HCOOH(a) → COOH(a) + H(a) on the Mo(110) surface with a preadsorbed chlorine density of 5.3 atoms/nm², supercell area of 1.12 nm² | r2SCAN+rVV10//rev-vdW-DF2 (remark: the same calculation in rev-vdW-DF2 missed its lab check on clean surfaces' barriers; the barrier may be too high, as the path starts above the reactants' lowest state; the layer rearranges into a higher form than its reference, and a lower one may exist) | reverse barrier referenced to the products adsorbed separately 1.00 eV | change in transition-state energy from the clean surface, with both energies relative to the gas 0.59 eV